Calculations on aqueous [CeF2(H2O)7]²⁺ (tricapped trigonal prismatic, singlet) with B3LYP-D4/C-PCM with no outer waters yield a shortest Ce–F bond length of 2.080 Å, a maximum Ce–F bond length of 2.085 Å, a shortest Ce–O(aqua) bond length of 2.512 Å and a longest Ce–water bond distance of 2.601 Å.